Relaxed structures from a DFT study of Re on Si's site at the 90° Shockley partial in Si (Fd-3m)

They can include metastable forms and reference structures, such as a clean host or a free molecule. Learned potentials proposed many of the starting structures, and made any amorphous part.

The defect in the dipole's cell (ReSi575, charge -2, net moment 1 μB), relaxed in r2SCAN:
576
Lattice="18.8602 -18.9094 0.0129 21.0645 18.9094 -0.0214 0 0 15.3992" pbc="T T T"
Si 19.632 -16.154 0.033
Si 21.821 -15.355 0.027
Si 15.063 -13.004 0.03
Si 21.732 -12.999 0.017
Si 17.285 -12.208 0.025
Si 23.916 -12.173 0.01
Si 10.552 -9.868 0.025
Si 17.262 -9.84 0.017
Si 12.787 -9.05 0.006
Si 19.488 -9.054 0.011
Si 19.526 -6.691 0.009
Si 8.257 -5.885 0.017
Si 15.073 -5.893 0.006
Si 21.755 -5.902 0.003
Si 28.333 -3.667 0.001
Si 34.761 -3.591 0.015
Si 8.182 -3.512 0.004
Si 15.173 -3.526 0.003
Si 21.869 -3.542 0.002
Si 3.67 -2.76 0.029
Si 17.449 -2.752 0.001
Si 17.751 -0.402 0.009
Si 19.995 0.397 -0.005
Si 27.109 2.643 -0.006
Si 20.276 2.748 0.004
Si 7.34 2.789 0.004
Si 13.748 2.897 0.012
Si 22.532 3.535 0.011
Si 36.203 3.536 0.021
Si 15.958 3.61 0.002
Si 16.017 5.947 0
Si 22.63 5.896 0.006
Si 31.618 6.643 0.021
Si 18.228 6.715 -0.001
Si 24.879 6.663 0.018
Si 24.898 9.033 0.009
Si 18.244 9.062 0
Si 13.851 9.815 -0.011
Si 27.134 9.819 0.024
Si 20.454 9.851 -0.001
Si 13.824 12.139 -0.002
Si 20.412 12.208 -0.001
Si 27.102 12.197 0.008
Si 15.997 12.973 -0.01
Si 22.624 12.993 0.002
Si 22.524 15.352 0.004
Si 18.066 16.145 0.003
Si 3.336 -0.401 0.095
Si 36.549 -0.413 0.06
Si 34.264 0.329 0.128
Si 1.067 0.392 0.054
Si 7.627 0.426 0.077
Si 33.987 2.707 0.06
Si 29.429 3.354 0.144
Si 29.395 5.768 0.05
Si 13.351 0.615 0.261
Si 30.622 -0.654 0.375
Si 11.137 0.617 1.256
Si 11.72 -3.424 1.808
Si 10.581 2.869 1.758
Si 18.419 -12.991 1.947
Si 25.024 -12.962 1.922
Si 20.627 -12.2 1.94
Si 13.905 -9.851 1.938
Si 20.599 -9.844 1.934
Si 27.186 -9.822 1.896
Si 16.14 -9.052 1.943
Si 29.4 -9.094 1.913
Si 22.807 -9.044 1.93
Si 29.393 -6.776 1.913
Si 16.175 -6.678 1.942
Si 22.844 -6.695 1.925
Si 9.435 -6.64 1.936
Si 31.586 -6.02 1.938
Si 18.421 -5.901 1.934
Si 25.057 -5.911 1.911
Si 11.687 -5.824 1.873
Si 31.551 -3.711 1.937
Si 25.167 -3.564 1.909
Si 18.531 -3.537 1.935
Si 27.369 -2.771 1.926
Si 33.669 -2.789 1.926
Si 14.06 -2.699 1.907
Si 20.784 -2.749 1.923
Si 21.075 -0.399 1.908
Si 23.356 0.376 1.858
Si 37.671 0.398 1.944
Si 23.658 2.727 1.916
Si 4.072 2.759 1.941
Si 16.975 2.759 1.93
Si 19.204 3.547 1.929
Si 25.965 3.456 1.921
Si 6.224 3.605 1.908
Si 12.715 3.734 1.916
Si 26.014 5.84 1.925
Si 32.744 5.821 1.941
Si 19.303 5.904 1.924
Si 12.737 6.041 1.921
Si 21.53 6.694 1.926
Si 8.341 6.766 1.857
Si 14.95 6.751 1.924
Si 28.275 9.008 1.943
Si 14.947 9.081 1.928
Si 21.556 9.056 1.925
Si 23.784 9.84 1.929
Si 17.147 9.86 1.921
Si 17.099 12.205 1.921
Si 23.752 12.206 1.928
Si 19.295 12.996 1.922
Si 25.976 13.004 1.932
Si 19.188 15.348 1.921
Si 21.378 16.144 1.924
Si 21.051 18.502 1.942
Si 16.31 -16.147 1.961
Si 18.513 -15.349 1.957
Si 13.906 -12.237 1.953
Si 9.434 -9.045 1.952
Si 4.827 -3.538 1.957
Si 7.052 -2.708 1.962
Si 28.092 -0.492 1.971
Si 32.946 -0.514 1.979
Si 14.534 -0.371 2.006
Si 4.47 0.411 2.013
Si 16.754 0.404 1.956
Si 30.545 2.312 2.047
Si 32.721 3.428 1.953
Si 28.277 6.604 1.97
Si 6.786 -0.341 2.113
Re 30.502 -0.072 2.598
Si 11.235 -0.341 3.465
Si 30.507 -2.519 3.676
Si 26.646 0.312 3.699
Si 9.47 3.685 3.694
Si 23.906 -9.836 3.85
Si 26.107 -9.04 3.827
Si 26.131 -6.704 3.832
Si 12.795 -6.63 3.829
Si 28.345 -5.954 3.83
Si 21.753 -5.902 3.846
Si 28.438 -3.632 3.804
Si 34.77 -3.573 3.849
Si 21.869 -3.547 3.841
Si 24.099 -2.761 3.826
Si 10.658 -2.648 3.756
Si 24.386 -0.415 3.786
Si 36.572 -0.403 3.844
Si 34.275 0.369 3.763
Si 20.288 2.748 3.847
Si 33.985 2.729 3.841
Si 13.69 2.785 3.822
Si 22.545 3.531 3.835
Si 15.907 3.558 3.85
Si 15.995 5.912 3.847
Si 22.642 5.897 3.843
Si 9.453 6.01 3.758
Si 18.212 6.694 3.846
Si 24.893 6.668 3.84
Si 11.645 6.779 3.842
Si 18.234 9.046 3.841
Si 24.916 9.047 3.846
Si 11.639 9.099 3.842
Si 20.444 9.84 3.848
Si 20.404 12.198 3.846
Si 15.999 12.99 3.846
Si 22.613 12.984 3.849
Si 22.507 15.342 3.847
Si 18.078 16.155 3.841
Si 19.643 -16.144 3.882
Si 21.83 -15.34 3.878
Si 15.07 -13.005 3.872
Si 21.739 -12.987 3.866
Si 17.29 -12.209 3.871
Si 23.932 -12.184 3.856
Si 10.551 -9.873 3.873
Si 17.267 -9.844 3.863
Si 19.491 -9.057 3.858
Si 12.778 -9.028 3.854
Si 19.529 -6.697 3.853
Si 15.057 -5.867 3.864
Si 8.321 -5.806 3.869
Si 15.133 -3.49 3.868
Si 8.307 -3.39 3.859
Si 3.645 -2.768 3.871
Si 17.428 -2.74 3.861
Si 3.32 -0.406 3.881
Si 17.735 -0.391 3.914
Si 1.083 0.403 3.863
Si 13.434 0.427 3.899
Si 20.01 0.396 3.861
Si 27.063 2.648 3.864
Si 7.296 2.893 3.859
Si 29.417 3.31 3.901
Si 36.207 3.537 3.86
Si 29.386 5.75 3.904
Si 31.611 6.636 3.863
Si 27.157 9.849 3.856
Si 13.848 9.851 3.855
Si 13.815 12.183 3.865
Si 27.146 12.244 3.851
Si 7.7 0.602 4.129
Si 29.711 -0.244 4.797
Si 9.905 0.607 5.127
Si 27.557 -0.585 5.643
Si 10.448 2.851 5.626
Si 27.204 -9.813 5.746
Si 31.501 -3.475 5.666
Si 11.71 -3.433 5.742
Si 27.335 -2.896 5.73
Si 23.343 0.393 5.731
Si 25.912 3.5 5.75
Si 12.663 3.586 5.749
Si 8.361 6.76 5.706
Si 16.302 -16.149 5.807
Si 18.508 -15.355 5.808
Si 18.417 -12.995 5.798
Si 25.028 -12.939 5.793
Si 13.941 -12.204 5.796
Si 20.624 -12.205 5.792
Si 13.917 -9.828 5.778
Si 20.593 -9.849 5.785
Si 9.43 -9.05 5.796
Si 22.801 -9.055 5.773
Si 16.152 -9.045 5.785
Si 29.407 -9.037 5.772
Si 16.185 -6.677 5.778
Si 22.826 -6.709 5.771
Si 29.407 -6.71 5.767
Si 9.432 -6.648 5.792
Si 18.43 -5.902 5.776
Si 25.037 -5.936 5.757
Si 11.68 -5.831 5.767
Si 31.567 -5.846 5.752
Si 4.811 -3.554 5.786
Si 25.119 -3.603 5.756
Si 18.542 -3.543 5.772
Si 33.69 -2.765 5.775
Si 7.021 -2.709 5.776
Si 14.02 -2.694 5.816
Si 20.795 -2.749 5.765
Si 21.094 -0.399 5.769
Si 33.421 -0.404 5.775
Si 4.309 0.407 5.833
Si 16.6 0.409 5.838
Si 37.704 0.402 5.754
Si 23.629 2.744 5.767
Si 4.079 2.774 5.79
Si 16.964 2.751 5.775
Si 19.201 3.539 5.768
Si 32.863 3.513 5.805
Si 6.236 3.633 5.802
Si 12.707 5.931 5.751
Si 19.302 5.9 5.769
Si 25.992 5.871 5.772
Si 32.784 5.885 5.787
Si 28.251 6.636 5.788
Si 14.917 6.707 5.769
Si 21.533 6.684 5.768
Si 21.557 9.046 5.769
Si 28.264 9.028 5.785
Si 14.931 9.051 5.77
Si 17.14 9.831 5.764
Si 23.785 9.827 5.771
Si 17.105 12.175 5.754
Si 23.747 12.194 5.77
Si 19.296 12.992 5.769
Si 25.969 12.989 5.773
Si 19.196 15.349 5.763
Si 21.388 16.146 5.774
Si 21.102 18.513 5.775
Si 6.52 -0.374 5.889
Si 14.275 -0.333 5.943
Si 30.642 2.682 5.905
Si 31.267 0.398 6.343
Si 9.809 -0.373 7.315
Si 10.405 -2.681 7.6
Si 26.671 0.359 7.605
Si 9.466 3.679 7.584
Si 9.445 6.003 7.632
Si 19.642 -16.148 7.733
Si 21.829 -15.347 7.728
Si 15.071 -12.996 7.727
Si 21.741 -12.989 7.717
Si 17.292 -12.202 7.725
Si 23.926 -12.158 7.71
Si 10.548 -9.867 7.726
Si 17.264 -9.836 7.716
Si 23.905 -9.816 7.701
Si 12.784 -9.052 7.704
Si 19.489 -9.051 7.71
Si 26.112 -9.03 7.672
Si 12.815 -6.666 7.679
Si 19.523 -6.69 7.707
Si 26.136 -6.69 7.682
Si 8.256 -5.884 7.715
Si 15.071 -5.894 7.705
Si 21.75 -5.901 7.697
Si 28.348 -5.915 7.694
Si 28.403 -3.567 7.703
Si 34.791 -3.621 7.672
Si 8.18 -3.511 7.704
Si 15.173 -3.527 7.702
Si 21.86 -3.542 7.696
Si 3.67 -2.761 7.727
Si 17.449 -2.754 7.697
Si 24.095 -2.755 7.679
Si 17.756 -0.404 7.703
Si 24.395 -0.403 7.659
Si 36.714 -0.404 7.705
Si 20 0.397 7.681
Si 34.501 0.37 7.682
Si 20.275 2.748 7.697
Si 27.016 2.707 7.679
Si 34.013 2.71 7.738
Si 7.34 2.792 7.703
Si 13.752 2.894 7.709
Si 29.333 3.438 7.748
Si 22.529 3.535 7.694
Si 36.223 3.549 7.725
Si 15.963 3.607 7.697
Si 29.357 5.83 7.726
Si 16.021 5.943 7.69
Si 22.629 5.896 7.698
Si 31.608 6.641 7.711
Si 11.65 6.75 7.667
Si 18.233 6.714 7.694
Si 24.877 6.664 7.7
Si 24.897 9.034 7.702
Si 11.645 9.074 7.665
Si 18.247 9.062 7.692
Si 20.458 9.848 7.695
Si 27.132 9.819 7.711
Si 13.837 9.876 7.674
Si 13.797 12.226 7.665
Si 20.415 12.205 7.694
Si 27.1 12.197 7.704
Si 16.01 12.956 7.674
Si 22.626 12.991 7.698
Si 22.525 15.351 7.699
Si 18.091 16.14 7.691
Si 30.616 -2.81 7.755
Si 3.344 -0.4 7.797
Si 1.082 0.397 7.758
Si 7.622 0.427 7.78
Si 13.357 0.612 7.96
Si 31.164 -0.611 8.462
Si 11.141 0.617 8.952
Si 11.721 -3.423 9.508
Si 33.346 -0.608 9.464
Si 10.584 2.868 9.455
Si 18.422 -12.99 9.647
Si 25.025 -12.962 9.62
Si 13.894 -12.258 9.65
Si 20.629 -12.199 9.64
Si 13.892 -9.864 9.637
Si 20.598 -9.842 9.632
Si 27.188 -9.821 9.592
Si 16.132 -9.063 9.642
Si 29.405 -9.096 9.604
Si 22.806 -9.043 9.627
Si 29.399 -6.778 9.6
Si 16.168 -6.686 9.641
Si 22.835 -6.692 9.622
Si 9.434 -6.636 9.636
Si 18.414 -5.906 9.633
Si 25.05 -5.91 9.608
Si 11.687 -5.822 9.573
Si 25.137 -3.558 9.609
Si 18.522 -3.542 9.634
Si 33.751 -2.905 9.632
Si 20.773 -2.752 9.62
Si 27.352 -2.79 9.628
Si 14.062 -2.698 9.607
Si 21.035 -0.398 9.621
Si 27.575 -0.431 9.591
Si 23.293 0.394 9.586
Si 23.622 2.742 9.622
Si 4.073 2.758 9.643
Si 16.98 2.757 9.628
Si 19.21 3.546 9.629
Si 25.915 3.495 9.629
Si 6.225 3.605 9.608
Si 12.718 3.732 9.612
Si 32.717 5.797 9.636
Si 19.306 5.903 9.623
Si 25.99 5.869 9.631
Si 12.74 6.04 9.613
Si 21.534 6.691 9.627
Si 8.343 6.766 9.554
Si 14.951 6.753 9.606
Si 28.265 9.031 9.643
Si 14.947 9.085 9.595
Si 21.557 9.053 9.625
Si 23.785 9.836 9.629
Si 17.151 9.854 9.616
Si 17.107 12.197 9.614
Si 23.75 12.204 9.629
Si 19.301 12.991 9.619
Si 25.976 13.001 9.633
Si 19.196 15.342 9.618
Si 21.385 16.142 9.624
Si 16.32 -16.146 9.663
Si 18.521 -15.347 9.659
Si 9.431 -9.041 9.651
Si 31.593 -6.014 9.665
Si 31.573 -3.695 9.683
Si 4.824 -3.54 9.658
Si 7.049 -2.708 9.662
Si 14.543 -0.37 9.707
Si 4.462 0.409 9.723
Si 16.766 0.402 9.657
Si 37.696 0.401 9.658
Si 30.371 2.656 9.735
Si 32.729 3.38 9.652
Si 28.251 6.635 9.665
Si 21.069 18.502 9.652
Si 6.78 -0.342 9.817
Si 29.758 0.357 10
Si 11.238 -0.34 11.163
Si 9.47 3.679 11.391
Si 23.888 -9.857 11.548
Si 26.087 -9.076 11.525
Si 26.088 -6.75 11.531
Si 12.794 -6.631 11.529
Si 28.303 -6.052 11.522
Si 21.745 -5.906 11.546
Si 28.319 -3.746 11.528
Si 21.85 -3.549 11.542
Si 24.075 -2.761 11.533
Si 10.658 -2.647 11.455
Si 24.299 -0.405 11.532
Si 36.552 -0.415 11.537
Si 34.246 0.33 11.478
Si 26.518 0.361 11.507
Si 13.692 2.787 11.52
Si 15.91 3.56 11.544
Si 15.996 5.914 11.535
Si 9.452 6.003 11.454
Si 18.213 6.694 11.546
Si 11.645 6.767 11.536
Si 18.233 9.047 11.543
Si 11.64 9.085 11.534
Si 13.861 9.801 11.539
Si 20.444 9.839 11.549
Si 13.844 12.117 11.549
Si 20.402 12.197 11.55
Si 18.096 16.145 11.547
Si 19.638 -16.151 11.586
Si 21.825 -15.349 11.579
Si 15.06 -13.015 11.571
Si 21.73 -12.997 11.566
Si 17.284 -12.217 11.569
Si 23.923 -12.2 11.555
Si 10.547 -9.872 11.572
Si 17.261 -9.851 11.562
Si 19.486 -9.062 11.557
Si 12.776 -9.032 11.554
Si 19.521 -6.701 11.552
Si 15.056 -5.868 11.565
Si 8.32 -5.805 11.57
Si 34.805 -3.614 11.587
Si 15.133 -3.49 11.569
Si 8.306 -3.389 11.559
Si 30.457 -2.89 11.61
Si 3.643 -2.77 11.575
Si 17.428 -2.74 11.564
Si 3.306 -0.41 11.595
Si 17.736 -0.39 11.627
Si 1.061 0.395 11.591
Si 13.437 0.429 11.597
Si 20.011 0.396 11.59
Si 20.286 2.749 11.558
Si 26.99 2.694 11.586
Si 33.978 2.701 11.558
Si 7.296 2.889 11.558
Si 22.542 3.534 11.559
Si 36.202 3.527 11.556
Si 29.353 5.827 11.62
Si 22.639 5.899 11.554
Si 31.609 6.633 11.569
Si 24.889 6.673 11.563
Si 24.913 9.051 11.555
Si 27.154 9.85 11.568
Si 27.144 12.245 11.556
Si 16.015 12.955 11.555
Si 22.612 12.983 11.552
Si 22.504 15.341 11.553
Si 29.32 3.436 11.681
Si 7.701 0.598 11.829
Si 29.86 -0.654 12.133
Si 9.907 0.606 12.826
Si 27.705 -0.635 13.249
Si 10.448 2.851 13.325
Si 27.191 -9.84 13.444
Si 11.71 -3.433 13.441
Si 27.292 -2.923 13.441
Si 12.662 3.585 13.448
Si 8.355 6.739 13.405
Si 16.283 -16.161 13.512
Si 18.494 -15.366 13.507
Si 18.406 -13.005 13.498
Si 25.021 -12.951 13.493
Si 13.936 -12.211 13.496
Si 20.615 -12.215 13.491
Si 20.584 -9.858 13.484
Si 13.915 -9.833 13.478
Si 22.791 -9.067 13.473
Si 29.398 -9.082 13.468
Si 9.431 -9.05 13.5
Si 16.15 -9.049 13.486
Si 29.39 -6.765 13.466
Si 16.184 -6.68 13.479
Si 22.814 -6.72 13.471
Si 9.433 -6.648 13.491
Si 25.022 -5.953 13.457
Si 31.601 -6.044 13.471
Si 18.43 -5.904 13.479
Si 11.681 -5.831 13.467
Si 31.565 -3.733 13.46
Si 4.811 -3.555 13.489
Si 25.083 -3.617 13.459
Si 18.541 -3.543 13.476
Si 33.674 -2.8 13.484
Si 7.021 -2.711 13.477
Si 14.02 -2.692 13.517
Si 20.793 -2.749 13.476
Si 21.106 -0.401 13.505
Si 33.361 -0.44 13.509
Si 4.31 0.403 13.536
Si 16.594 0.414 13.544
Si 23.367 0.387 13.514
Si 37.604 0.379 13.502
Si 23.634 2.741 13.493
Si 4.075 2.768 13.491
Si 16.96 2.758 13.477
Si 19.198 3.542 13.476
Si 25.917 3.495 13.52
Si 32.849 3.498 13.512
Si 6.233 3.624 13.501
Si 12.705 5.93 13.451
Si 19.299 5.902 13.473
Si 25.994 5.868 13.497
Si 32.78 5.874 13.492
Si 28.252 6.637 13.542
Si 14.921 6.691 13.465
Si 21.53 6.687 13.477
Si 14.94 9.026 13.468
Si 21.554 9.049 13.474
Si 28.264 9.03 13.501
Si 17.141 9.827 13.472
Si 23.782 9.829 13.479
Si 17.105 12.172 13.479
Si 23.745 12.196 13.474
Si 19.293 12.994 13.475
Si 25.968 12.989 13.478
Si 19.194 15.353 13.482
Si 21.384 16.146 13.482
Si 21.04 18.505 13.496
Si 6.521 -0.376 13.59
Si 14.271 -0.33 13.645
Si 30.615 2.69 13.582
Si 31.148 0.366 13.732
Si 9.812 -0.373 15.013
Si 10.406 -2.682 15.299
Si 9.465 3.675 15.285
Si 9.442 5.997 15.334
Si 23.89 -9.835 15.401
Si 26.095 -9.061 15.371
Si 12.817 -6.666 15.378
Si 26.108 -6.73 15.38
Si 28.317 -5.989 15.39
Si 30.54 -2.954 15.372
Si 24.106 -2.756 15.394
Si 24.565 -0.427 15.377
Si 26.958 0.262 15.38
Si 11.646 6.742 15.371
Si 11.641 9.064 15.374
